First-principles data

At the r2SCAN+rVV10 level, the removal of one surface atom as GeCl2(g) on Ge(100)-(2×1), with one H on each dimer atom, after adsorbing 3.1 HCl per nm² (1.28 nm² cell) (remark: not checked against measurements; a rebuilt layer, which a real surface needn't reach; an upper bound) shows an energy cost of removal at the easiest site found, with any ligands abstracted from the surface of 1.06 eV. According to HSE06, the Bi_Si–V_Si complex in silicon (ground-state configuration in each charge state) (remark: the spin is unsure) has a P_min (q = 0), lowest principal value of the elastic dipole tensor Pij (P > 0 for expansion) of -1.1 eV, a median of the three elastic dipole tensor eigenvalues for the defect with charge 0 (positive when the crystal tends to expand) of 1.3 eV and a largest eigenvalue of the defect force-dipole tensor at charge 0 (positive when the defect expands the lattice) of 3.3 eV. According to r2SCAN+rVV10, antipolar orthorhombic (Pbca) Hf0.5Zr0.5O2 with N on 3.12% of the anion sites and F on 3.12% of the anion sites (stress-free, Hf16Zr16O60N2F2 SQS supercell, one configuration) (remark: not checked against measurements) has a shortest pseudocubic lattice parameter of 5.022 Å, an intermediate pseudocubic lattice parameter of 5.083 Å and a largest pseudocubic lattice parameter of 5.240 Å. At the rev-vdW-DF2 level, solid Al2(C5H10N)2(Me)4 (C5H10N has SMILES [NH-]C1CCCC1) (molecular solid, space group P41212, 4 formula units in the primitive cell) shows a d_avg(Al–C) of 1.979 Å, a d_avg(Al–N) of 1.969 Å, a shortest intermolecular carbon–hydrogen contact distance of 2.61 Å, a closest intermolecular H···H contact of 2.15 Å and a shortest intermolecular nitrogen–carbon contact distance of 3.64 Å. According to HSE06 + a hydrogenic model with r2SCAN's band mass, interstitial Li in Al8SbAs7 (space group F-43m) (an ordered alloy) (remark: a lower state may be missing; this method missed its lab check) has a charge-state transition level (0/+1) referenced to the VBM of 1.63 eV and a charge-state transition level (0/+1) under the CBM of 0.03 eV. According to HSE06, the C_O–N_O complex in α-alumina (ground-state configuration in each charge state) (remark: not checked against measurements) has a defect relaxation volume for q = 0 of 6.6 Å^3. At the LAK on r2SCAN geometries level, an O atom (bonded to 3 Ga; 3.81 Å from the defect) at interstitial H (charge -1; as a hydroxyl; nearest metals Ga at 2.4 Å, Ga at 2.5 Å, Ga at 2.6 Å, Ga at 3.1 Å and Ga at 3.2 Å) in Ga-Zn-O in the amorphous phase (Ga:Zn at. ratio 5:1) (remark: such values missed their lab check; a learned potential made the glass; metals trap two of the electrons; includes a lasting rearrangement of the glass) shows a ¹⁷O C_Q of 5.87 MHz. At the HSE06 ΔSCF on r2SCAN+rVV10 geometries level, a Ge atom (in GeH2; bonded to 2 H, and to 2 O of the surface) of the adsorbed product of the step O-H* + O-GeH3* → (O)2GeH2* + H2 (earlier: Ge2H6 binds at O-H and loses GeH3 as GeH4; GeH3 = germyl) on a-SiO2 (4.1 OH/nm²) (adsorption density 0.69 nm⁻²) (remark: its lab check passed, but had no case like this; one small patch, and a learned potential made the glass; the surface is metastable, as it has a lower form; a 3p hole stands in for the 3d one; the product may have lower forms) shows a Ge 3d5/2 core-level binding energy (CLBE, from the surface's pre-adsorption vacuum level, aligned to one measured peak) of 37.90 eV. At the r2SCAN level, the nearest metal to an H on metal at an O vacancy holding one H (charge +1) in amorphous In-Ga-Zn oxide (In:Ga:Zn = 1:3:6) (remark: such values missed their lab check; a learned potential made the glass; some sites include a lasting rearrangement of the glass) shows a maximum magnitude of C_Q(⁷¹Ga) over 13 such Ga sites of 28.3 MHz and a 1σ variability of the ⁷¹Ga QCC magnitude (C_Q) among 13 Ga sites of 6.6 MHz. According to ωB97M-V//ωB97X-D3(BJ), the gas-phase reaction In(CH3)3 + CH3SH → In(CH3S)(CH3)2 + CH4 has an Eckart tunnelling factor κ at 100 °C for the highest TS of 3.2, an Eckart tunnelling factor κ at 200 °C for the highest TS of 2, an Eckart tunnelling factor κ at 300 °C for the highest TS of 1.6 and an Eckart tunnelling factor κ at 400 °C for the highest TS of 1.4. According to r2SCAN on r2SCAN+rVV10 geometries, a freestanding Hf0.5Zr0.5O2 membrane with (111) faces and 6 cation layers, derived from the monoclinic P21/c polymorph (Hf and Zr in alternate planes, bare, doped with 2 N for O and 1 O vacancy per 49 Å² cell, dopants in the outermost cation layer) (remark: not checked against measurements) has a N dopant formation energy with NH3 as the source and H2O as the sink of 2.690 eV per N and a ΔE_vac(doped) − ΔE_vac(undoped) with ΔE_vac taken as dopant-side face minus far face of -0.78 eV. According to LAK on r2SCAN geometries, a Ga atom (bonded to 4 O at 1.82 to 1.89 Å) (the higher in coupling of 2 such) in amorphous Ga-Zn oxide (Ga:Zn = 1:5) (defect-free, quenched sample 5) (remark: such values missed their lab check; a learned potential made the glass) has a ⁷¹Ga quadrupolar coupling constant C_Q of -13.1 MHz. According to HSE06//r2SCAN+rVV10, the reaction O(surface) + H2S(g) → S(surface) + H2O(g) on initially bare bixbyite Y2O3(111) carrying 1.5 substitutional S per nm² on O sites (periodic surface cell, 1.94 nm² in area) (remark: not checked against measurements) has a mean reaction energy between zero coverage and this coverage of -0.33 eV and an average reaction energy from 0.5 per nm² to this coverage of -0.29 eV. According to optB88-vdW on rev-vdW-DF2 geometries, an ordered monolayer of the amine C10H6F17N (R-NH2 → RNH2*, R = 1H,1H,2H,2H-perfluorodecyl) on pristine (001) facet of monoclinic-phase ZrO2 (coverage 2.48 molecules nm⁻², 2 per surface cell) (remark: this kind of calculation missed its lab check; such changes were mostly too negative; the surface may rebuild to a lower form; includes a rearrangement of the surface) has a surface-dipole contribution to the work function change on coating (vacuum-level step, no band bending) of -0.79 eV. According to r2SCAN+rVV10//rev-vdW-DF2, adsorbed CH2CC(O)O on Ir(100) (remark: the same calculation in rev-vdW-DF2 missed its lab check) has a formation energy relative to CH4(g), H2O(g) and H2(g) of 3.36 eV. At the HSE06 level, the Ge_Al–Zn_Al complex in aluminum nitride (charge -1, spin 1/2, about C1 symmetry, nucleus: N with 3 Al at 1.87 to 1.89 Å and 1 Ge at 1.99 Å, 1.99 Å from the atom with the most spin) (remark: this charge is never the stable one) shows a ¹⁴N Fermi contact hyperfine constant of 76.7 MHz, an axial part b of the ¹⁴N hyperfine interaction (A∥ = a_iso + 2b) of 6.52 MHz, a ¹⁴N NQCC of 1.40 MHz, an electric field gradient asymmetry parameter of 0.20, a site spin magnetisation (Voronoi-cell integration) of 0.149 electrons and a s-orbital spin population in the atom's PAW sphere of 0.025 electrons. At the HSE06 level, W_Ga in gallium nitride (charge +1, spin 1, about C3v symmetry, nucleus: N with 4 Ga at 1.94 to 1.95 Å, 4.99 Å from the atom with the most spin, mean of 3 alike) shows a ¹⁴N HFC principal value Aii (lowest in magnitude) of 0.81 MHz, an intermediate-magnitude principal value of the ¹⁴N hyperfine tensor of 0.82 MHz, a principal ¹⁴N hyperfine coupling constant of largest magnitude of 1.19 MHz and a core-polarization contribution to the ¹⁴N isotropic hyperfine coupling constant of -0.07 MHz. At the HSE06 level, Pd_Mg in magnesium oxide (charge +1, spin 1/2, about D4h symmetry, nucleus: Mg with 6 O at 2.07 to 2.20 Å, 4.24 Å from the atom with the most spin, mean of 4 alike) (remark: the isotropic part lacks core polarization) shows a ²⁵Mg HFC principal component Aii (smallest in magnitude) of -0.46 MHz, an intermediate-magnitude principal value of the ²⁵Mg hyperfine tensor of -0.47 MHz and a largest-magnitude principal value of the ²⁵Mg hyperfine tensor of -0.79 MHz. At the G0W0@ωB97X-D3(BJ)//ωB97X-D3(BJ) level, gaseous BH2(OiPr) (name: isopropoxyborane) shows a binding energy of occupied level 1 counted down from the HOMO, degenerate levels counted once of 11.4 eV, a binding energy of occupied level 2 counted down from the HOMO, degenerate levels counted once of 11.7 eV, a binding energy of occupied level 3 counted down from the HOMO, degenerate levels counted once of 12.3 eV, a binding energy of occupied level 4 counted down from the HOMO, degenerate levels counted once of 13.3 eV, a binding energy of occupied level 5 counted down from the HOMO, degenerate levels counted once of 13.9 eV and a binding energy of occupied level 6 counted down from the HOMO, degenerate levels counted once of 14.2 eV. According to HSE06 ΔSCF, a Si atom (bonded to 3 N at 1.67 to 1.70 Å and 1 Se at 2.72 Å; bonded to the added Se; 5.8 Å into the amorphous Si3N4 from the other interface) at an N dangling bond (backed by two Si) with Se in place of the N (charge +2; 5.3 Å into the amorphous Si3N4 from the interface) in a stack of SiO2 on Si3N4 (remark: atoms' shifts narrowly missed their lab check; one small model of the interface; the frozen core made Si's shifts 12% too large in test molecules) has a Si 2p binding energy shift relative to the average inside the defect-free amorphous Si3N4 of 2.02 eV. At the r2SCAN+rVV10 level, an antipolar o-HfO2 (100) film (Pbca, freestanding, 6 cation layers thick) (indexed using lattice parameters 10.0, 5.2 and 5.0 Å, applied biaxial strain of -3%, nothing adsorbed) (remark: not checked against measurements; it may have no barrier to the lower form; only metastable) shows a ΔE above the lowest-energy configuration found for the same film of 122 meV per cation and a magnitude of the vacuum-level step across the film of 0.05 eV. According to RPBE//rev-vdW-DF2, the elementary step (CH3)3CNH2* → CH3C(CH2)(CH3)NH2* + H* on (CH3)3CN-covered Mo(110) with 2.9 preadsorbed (CH3)3CN per nm² (slab area 1.75 × 10⁻¹⁴ cm² per cell) (remark: the reactant is unbound in this method, so this means little) has an Ea from the adsorbed reactant of 1.22 eV. According to binary-encounter-Bethe (BEB) theory on G0W0 levels//ωB97X-D3(BJ), gaseous InMe2(NCO) (name: (isocyanato)dimethylindium) (remark: this method missed its lab check) has a maximum of the total ionization cross section σ_ion(E) for electron collisions of 15.4 Å². At the r2SCAN level, brittle cleavage along a (0001) sheet of Ga solutes occupying Ru lattice sites in ruthenium (space group P6_3/mmc) (Γ_Ga = 3.95 nm⁻² (1 per 4 primitive 2D cells), cell charge q = 0, cleaved between atomic planes spaced by 2.13 Å) (remark: r2SCAN probably overstates the clean faces' magnetism) shows a tensile stress across the cleavage plane when rigidly opened by 2.2 Å of 6.44 GPa.